Computed values

[PBE0-D3(BJ)/SMD//B3LYP-D4] aqueous cleavage of the Ge-O bond of Ge(OH)3-OSiH3 (a cluster model of SiGe's oxide) by NH2OH (by its O), 3 further explicit waters, etchant at 1 mol/L, associative path (remark: this method missed its lab check): ΔG of the reactant complex vs. separated reactants (25 °C) = 14.8 kJ mol⁻¹, first transition-state free energy referenced to the reactants at infinite separation (germanium–oxygen bond formation, 25 °C) = 37.8 kJ mol⁻¹, ΔG of the adduct intermediate with respect to the separate reactants at 25 °C = 14.5 kJ mol⁻¹, relative Gibbs energy of TS2 (Ge-O cleavage and H transfer, 25 °C, separated reactants = 0) = 58.5 kJ mol⁻¹, Gibbs free energy of the product complex relative to the separated reactants at 25 °C = 27.2 kJ mol⁻¹
[DLPNO-CCSD(T)/CBS//B3LYP-D4 plus ωB97M-V/SMD solvation] aqueous cleavage of the Si-Si bond of SiH2(OH)-SiH2BH3⁻ (a cluster model of boron-doped silicon) by HF, 3 further explicit waters, etchant at 1 mol/L, associative path (remark: this method missed its lab check): ΔG of the reactant complex vs. separated reactants (25 °C) = 24.1 kJ mol⁻¹, ΔG of the adduct intermediate with respect to the separate reactants at 25 °C = 85.1 kJ mol⁻¹, relative Gibbs free energy of transition state 2 at 25 °C (Si–Si bond cleavage and H transfer, separated reactants taken as zero) = 144.2 kJ mol⁻¹, Gibbs free energy of the product complex relative to the separated reactants at 25 °C = -95.0 kJ mol⁻¹
[LC-ωPBE-D3(BJ)/SMD//B3LYP-D4] the aqueous cleavage of the Si-C bond of Si(OH)3-CH2OH (a cluster model of a low-k film, as made or after a plasma) by water, 3 further explicit waters, in pure water, associative path (remark: this method missed its lab check): ΔG of the reactant complex vs. separated reactants (25 °C) = 14.4 kJ mol⁻¹, ΔG of the adduct intermediate with respect to the separate reactants at 25 °C = 85.2 kJ mol⁻¹, relative free energy of TS2 at 25 °C (Si-C cleavage and H transfer, separated reactants taken as zero) = 182.6 kJ mol⁻¹, Gibbs free energy of the product complex relative to the separated reactants at 25 °C = -98.8 kJ mol⁻¹
[r2SCAN-D4/SMD//B3LYP-D4] aqueous H2O2 etch step on an oxidized Ge nitride surface (cluster Ge(OH)3-NHGe(OH)3, Ge-N bond broken, O-O bond kept), 3 further explicit waters, etchant at 1 mol/L, associative path (remark: this method missed its lab check): ΔG of the reactant complex vs. separated reactants (25 °C) = 1.9 kJ mol⁻¹, ΔG(INT1, adduct) at 25 °C relative to separated reactants = 33.3 kJ mol⁻¹, Gibbs free energy change from the isolated reactants to the second transition state (hydrogen transfer) at 25 °C = 31.6 kJ mol⁻¹, relative Gibbs energy of the adduct INT2 (25 °C, separated reactants as zero) = -8.3 kJ mol⁻¹, relative Gibbs energy of TS3 (Ge-N scission, 25 °C, separated reactants = 0) = 17.5 kJ mol⁻¹, Gibbs free energy of the product complex relative to the separated reactants at 25 °C = -8.6 kJ mol⁻¹
[PBE0-D3(BJ)/SMD//B3LYP-D4] rupture of the Si–N linkage of Si(OH)3–NHSiH3 (a molecular model of silicon nitride) on reaction with the F⁻ ion in water, no further explicit waters, etchant at 1 mol/L, associative path (remark: this method missed its lab check; with so few waters the separated reactants lie too high, so the etchant seems too reactive): ΔG of the reactant complex vs. separated reactants (25 °C) = -41.3 kJ mol⁻¹, first transition-state free energy referenced to the reactants at infinite separation (silicon–fluorine bond formation, 25 °C) = -13.8 kJ mol⁻¹, ΔG of the adduct intermediate with respect to the separate reactants at 25 °C = -43.1 kJ mol⁻¹, relative Gibbs energy of TS2 (Si-N cleavage and H transfer, 25 °C, separated reactants = 0) = 27.6 kJ mol⁻¹, Gibbs free energy of the product complex relative to the separated reactants at 25 °C = -52.6 kJ mol⁻¹
[r2SCAN-D4/SMD//B3LYP-D4] the aqueous cleavage of the Si-O bond of Si(OH)2F-OSiH3 (a cluster model of SiO2) by H2PO4⁻, 3 further explicit waters, etchant at 1 mol/L, associative path (remark: this method missed its lab check): ΔG of the reactant complex vs. separated reactants (25 °C) = -3.2 kJ mol⁻¹, first transition-state free energy referenced to the reactants at infinite separation (silicon–oxygen bond formation, 25 °C) = 11.9 kJ mol⁻¹, ΔG(INT1, adduct) at 25 °C relative to separated reactants = 2.2 kJ mol⁻¹, relative Gibbs energy of the adduct INT2 (25 °C, separated reactants as zero) = 37.1 kJ mol⁻¹, relative Gibbs energy of TS3 (Si-O scission, 25 °C, separated reactants = 0) = 40.9 kJ mol⁻¹, Gibbs free energy of the product complex relative to the separated reactants at 25 °C = 3.3 kJ mol⁻¹
[ωB97M-V/C-PCM//B3LYP-D4] the aqueous cleavage of the Si-N bond of Si(NHSiH3)2F-NHSiH3 (a cluster model of silicon nitride) by NH2OH (by its O), 3 further explicit waters, etchant at 1 mol/L, associative path (remark: this method missed its lab check): ΔG of the reactant complex vs. separated reactants (25 °C) = 34.3 kJ mol⁻¹, first transition-state free energy referenced to the reactants at infinite separation (silicon–oxygen bond formation, 25 °C) = 59.2 kJ mol⁻¹, ΔG(INT1, adduct) at 25 °C relative to separated reactants = 31.2 kJ mol⁻¹, Gibbs free energy change from the isolated reactants to the second transition state (hydrogen transfer) at 25 °C = 75.1 kJ mol⁻¹, relative Gibbs energy of the adduct INT2 (25 °C, separated reactants as zero) = 43.5 kJ mol⁻¹, G(INT3, adduct) − G(separated reactants) at 25 °C = 31.1 kJ mol⁻¹
[LC-ωPBE-D3(BJ)/SMD//B3LYP-D4] Si-Br acid hydrolysis of SiH2(SiH3)-Br with H3O⁺ (halogen-etched Si cluster model, aqueous), 3 further explicit waters, etchant at 1 mol/L, associative path (remark: this method missed its lab check; probably too high, as the hydronium must stay beside the bond): ΔG of the reactant complex vs. separated reactants (25 °C) = 35.8 kJ mol⁻¹, ΔG of the adduct intermediate with respect to the separate reactants at 25 °C = 48.6 kJ mol⁻¹, relative Gibbs energy of TS2 (Si-Br cleavage and H transfer, 25 °C, separated reactants = 0) = 56.4 kJ mol⁻¹, Gibbs free energy of the product complex relative to the separated reactants at 25 °C = 52.2 kJ mol⁻¹